Calculated properties

* wurtzite AlN (P63mc), Zr on Al's site next to interstitial H, charge 0, Cs symmetry: PBEsol at r²SCAN's lattice average H–Al bond length over 2 bonds to the defect H 1.824 angstrom